DFT results

bond scission in Ta(NH2)F* to give TaF* and NH2* on the N-terminated ε-TaN(10-11) slab by RPBE//rev-vdW-DF2 → activation barrier from the adsorbed reactant 0.66 eV
IrAl in Pm-3m, randomly placed F atoms on Ir sites, 2.8 per 100 lattice sites, or 6% of the Ir sites, atoms at rest, averaged over directions by r²SCAN + Kubo-Greenwood on PBEsol geometries (remark: not checked against measurements; the cells have too few levels near the Fermi level for a sure extrapolation; spin-orbit coupling, which is left out, would probably raise it; many defects may have changed form on relaxing) → residual resistivity 58.6 μΩ cm, residual resistivity per defect concentration 21 μΩ cm per % of sites
gaseous HCOF, name: formyl fluoride by ωB97M-V//ωB97X-D3(BJ) (remark: not checked against measurements; the ion is at best metastable) → adiabatic electron affinity -0.61 eV, anion vertical detachment energy 0.74 eV
gas-phase dissociative electron attachment e⁻ + FeMe2 → FeMe + CH3⁻ by B2GP-PLYP-D3(BJ)//ωB97X-D3(BJ) (remark: not checked against measurements; spin-contaminated) → thermochemical threshold energy at 0 K 2.83 eV
alpha-quartz SiO2 in P3221, Mg on Si's site, net spin 1 μB at charge +1 and 0 μB at charge 0 by HISS (remark: it has rearranged away from the named sites; the same atoms are lower as another defect; the carrier changes its orbital on the way; from an extrapolated curve; such barriers missed their lab check, and real ones can be far lower) → classical capture barrier from the configuration-coordinate curves (hole capture at charge 0) 0.01 eV
bare Ru(0001) versus methylated amorphous SiO2 (a model of SiOCH), with 2.8 Si-CH3 and 1.4 OH per nm², initial uptake of bis(ethylcyclopentadienyl)ruthenium after the inhibitor trimethoxy(propyl)silane (100 Pa; a layer with a one-molecule gap in each cell wherever it stays), precursor at 10 Pa by transition-state theory on optB88-vdW//r²SCAN+rVV10 (no better than guessing on published processes) (remark: r2SCAN+rVV10 missed its lab check on sticking probabilities; first steps on ideal surfaces, not a film's selectivity; one patch of a glass that a learned potential made; the limits are for a further step that takes 1 s or no time; the slab may have a lower form; this approach missed its lab check on selectivity; uptake on SiOCH may be too high) → lower limit of log10 of the uptake rate on Ru(0001) over that on SiOCH (150 °C) 14.4, upper limit of log10 of the uptake rate on Ru(0001) over that on SiOCH (150 °C) 18.1
gas-phase electron-impact dissociative ionization e + NbOCl → NbCl⁺ + O + 2e by PBE0-D3(BJ)//ωB97X-D3(BJ) (remark: not checked against measurements) → thermochemical threshold energy at 0 K 14.54 eV
clean C54-TiSi2(001) with adsorbed CF3, adsorbed without dissociation, 0.64/nm² by rev-vdW-DF2 (remark: not checked against measurements; the thin slab distorts; the surface is metastable, as it has a lower form) → adsorption energy (negative if bound) -2.69 eV
gaseous AlI2⁻, singlet, anion of: aluminium diiodide by ωB97X-D3(BJ) → Hirshfeld charge on the Al atom -0.12 e, Hirshfeld charge on each I atom -0.44 e
Mo in Im-3m, (734) surface, unreconstructed, vicinal to (211) by RPBE on rescaled PBEsol geometries (remark: not checked against measurements) → surface energy 2.80 J/m² [experiment: Mo (bcc, Im-3m): mean surface energy = 2.2 J/m²]
free pair of neutral rhodium and hafnium atoms, vs. Ecm, classical scattering on the repulsive part of V(r), lowest state found by scalar-relativistic LDA (remark: not checked against measurements) → momentum-transfer cross section (at 100 eV) 4.60 Å², momentum-transfer cross section (at 300 eV) 3.16 Å², momentum-transfer cross section (at 1000 eV) 1.90 Å², momentum-transfer cross section (at 3000 eV) 1.08 Å²
amorphous sp²-bonded BN, one He atom, at one cell's lowest site, centred 3 Å from the nearest atom of the undisturbed glass, closest contact He to B 3.00 Å by r²SCAN+rVV10 (remark: not checked against measurements; the glass is a bond-switching model) → solution energy (from the free gas, negative if bound) -0.06 eV, zero-point correction to the solution energy 0.01 eV
Ga2O3 in the amorphous state, Ga atom (bonded to 4 O; to 5 O without the defect; 2.30 Å from the defect) at an O vacancy (charge 0; the missing O was bonded to 3 Ga; nearest metals Ga at 1.4 Å, Ga at 1.5 Å, Ga at 2.3 Å, Ga at 3.2 Å and Ga at 3.6 Å) by LAK on r²SCAN geometries (remark: such values missed their lab check; a learned potential made the glass) → quadrupole coupling C_Q of ⁷¹Ga -25.4 MHz
orthorhombic HfO2(100) on amorphous Al2O3, mean line of the regular O atoms inside the amorphous Al2O3 in a stack by r²SCAN ΔSCF on HSE06 geometries (remark: one small model of the interface; the band offset between the layers probably has the wrong sign) → core-level O 1s binding energy (from the valence band maximum of orthorhombic HfO2, calibrated to one measured line) 528.89 eV
a-MoO3 surface (4.1 OH nm⁻²) representing the native oxide of molybdenum, reaction C6H6N* + H2O → aniline + OH* at a full inhibitor layer of aniline (bound by aniline + OH* → C6H6N* + H2O; 2.7 per nm²), 1.46 nm² slab cell, gas phase at 10 Pa by transition-state theory on r²SCAN+rVV10 (remark: this method missed its lab check on layers' densities and losses; from a constrained structure, not a true saddle; one patch of a glass that a learned potential made; with estimated vibrations) → log10 of the net rate per site in s⁻¹, ignoring competing reactions (150 °C) 0.8, log10 of the net rate per site in s⁻¹, ignoring competing reactions (250 °C) 1.3, log10 of the net rate per site in s⁻¹, ignoring competing reactions (350 °C) 1.6, log10 of the net rate per site in s⁻¹, ignoring competing reactions (450 °C) 1.9
Sn-doped polar orthorhombic Hf0.5Zr0.5O2 (Pca2₁) with Sn on 18.8% of cation sites, σ = 0, single SQS configuration, Hf13Zr13Sn6O64 by r²SCAN+rVV10 → mean Bader charge of Sn 2.60 e, mean Bader charge of Hf 2.73 e, mean Bader charge of Zr 2.69 e, mean Bader charge of O -1.35 e
elementary step CH2CH(O)CH2NC* → CH2CHCH2NC* + O* on the Ni-terminated (100) surface of δ-Ni2Si (axes b < a < c) by RPBE//rev-vdW-DF2 (remark: not checked against measurements) → reaction energy (each species adsorbed separately) -0.77 eV
conversion of the adsorbed aluminum complex Al(acac)I2 to AlI2* and acac* on CoAl(110) terminated by a plane of aluminum and cobalt atoms, acac: acetylacetonate by RPBE//rev-vdW-DF2 (remark: an adsorbate has partly split; the program warned about an electronic state; the barrier may be far too high, as the path may not begin at the reactant's lowest pose) → activation barrier from the adsorbed reactant 2.39 eV
Si in Fd-3m, ordered alloy formed by replacing 1 out of every 32 Si atoms with Sn, charge-neutral Si31Sn cell with I-43m symmetry, sheared on the (111) plane in the [11-2] direction, remaining stresses relaxed to zero by r2SCAN meta-GGA (remark: on a k-mesh that may miss the band edges) → calculated band gap (from the highest filled to the lowest empty level, so zero if the guest adds carriers, at 17.5% shear strain) 0.00 eV, calculated band gap (from the highest filled to the lowest empty level, so zero if the guest adds carriers, at 21% shear strain) 0.00 eV, calculated band gap (from the highest filled to the lowest empty level, so zero if the guest adds carriers, at 24.5% shear strain) 0.00 eV, calculated band gap (from the highest filled to the lowest empty level, so zero if the guest adds carriers, at 28% shear strain) 0.00 eV, calculated band gap (from the highest filled to the lowest empty level, so zero if the guest adds carriers, at 31.5% shear strain) 0.00 eV, calculated band gap (from the highest filled to the lowest empty level, so zero if the guest adds carriers, at 35% shear strain) 0.00 eV
NiSi in Pnma, Co on Ni's site by RPBE + defect scattering theory (remark: not checked against measurements) → residual resistivity in the dilute limit (averaged over directions) 2.16 μΩ cm per at.%
AlH3(N(CH3)3) adsorbed on Al/Sc-terminated Al3Sc(111) precovered with 6.9 Cl per nm², simulation cell of 1.16 nm² in the surface plane by RPBE//rev-vdW-DF2 (remark: the same calculation in rev-vdW-DF2 missed its lab check on clean surfaces; an adsorbed state may be short-lived; it may split as it lands) → adsorption energy (negative if bound) 0.07 eV, change in adsorption energy from the clean surface (positive if weaker) 0.77 eV
amorphous InGaZnO4 (cooled at 3 K/ps), Zn atom (bonded to 4 O at 1.90 to 2.06 Å), defect-free, quenched sample 1 by r²SCAN with semicore states (remark: such values missed their lab check; a learned potential made the glass) → quadrupole coupling C_Q of ⁶⁷Zn -24.2 MHz
MgO, Sb_{Mg} defect by r²SCAN with HSE06 band edges (remark: an unsure finite-size correction; such peaks were too low in GaN) → emission peak if radiative (electron capture at charge +3) 1.58 eV
reaction WOF4(g) + 4 SiH3CH3(g) → WSi2(s) + 2 SiF2(g) + CO(g) + 15/2 H2(g) + 3 CH3(g) by ωB97M(2) with measured sublimation enthalpies and rev-vdW-DF2's formation energy of the solid (remark: the same calculation in ωB97M-V missed its lab check) → reaction enthalpy at 298 K 6.75 eV
C6H7NO6²⁻ dissolved in water, singlet, protonated at amine N; ligand, in any protonation state: nitrilotriacetate by B3LYP-D4/C-PCM with 12 explicit outer waters → mean number of hydrogen bonds donated to the outer waters 0.0, mean number of hydrogen bonds accepted from the outer waters 10.7
gaseous Al(OEt)3, name: triethoxoaluminium by binary-encounter-Bethe (BEB) theory on Hartree-Fock orbitals with an ωB97M-V threshold (remark: not checked against measurements) → peak total electron-impact ionization cross section 22.7 Å², electron energy at the peak of the ionization cross section 82 eV
SiH3(NMe2) adsorbed on W(110), with half a layer of O in threefold hollows (2×1), adsorbed without dissociation, 0.88/nm² by r²SCAN+rVV10 (remark: partly dissociated, with a bond stretched by over 18%; at best metastable, as a reacted form is lower in r2SCAN+rVV10) → net Bader charge on the adsorbate -0.25 e, work function change on adsorption -0.75 eV
free pair of neutral cadmium and rhenium atoms, energies in the center-of-mass system, collision at zero impact parameter, lowest state found by scalar-relativistic LDA (remark: not checked against measurements) → distance of closest approach (at 300 eV) 0.973 Å, distance of closest approach (at 1000 eV) 0.736 Å, distance of closest approach (at 3000 eV) 0.542 Å
InP (F-43m) at a substitutional S doping level of 3.1×10²⁰ cm⁻³ (P-site dopant fraction x = 1.56%), periodic dopant array, charge state q = 0, cell fixed to the undoped r2SCAN+rVV10 lattice, no SOC by r2SCAN meta-GGA (remark: the same calculation in HSE06 missed its lab check) → rise of the absorption edge (undoped host with as many electrons in rigid bands) 0.893 eV, optical effective mass (undoped host with as many electrons in rigid bands) 0.258 m_e, unscreened plasma energy (undoped host with as many electrons in rigid bands) 1.28 eV
freestanding Hf0.5Zr0.5O2 membrane with (001) faces and 6 cation layers, derived from the polar oIII polymorph (Pca2_1), H2O coverage of 2 per 26 Å² on each side, polar axis along [001], Hf and Zr on alternating planes, faces identified by the as-cut polarization by PBEsol on r²SCAN+rVV10 geometries (remark: not checked against measurements; the film left that phase as it relaxed, and what it became depends on the search; sensitive to the arrangement of H) → vacuum level at the polarization's positive face minus that at its negative face 0.00 eV
H atom elimination from PH2(SiH3) upon gas-phase electron capture to leave the PH(SiH3)⁻ anion by B2GP-PLYP-D3(BJ)//ωB97X-D3(BJ) (remark: not checked against measurements) → thermochemical threshold energy at 0 K 1.62 eV
gas-phase dissociative electron attachment e⁻ + n-Si4H10 → SiH3SiH2SiH2SiH2 + H⁻, parent molecule: tetrasilane by CCSD(T)//ωB97X-D3(BJ) (remark: not checked against measurements) → thermochemical threshold energy at 0 K 3.03 eV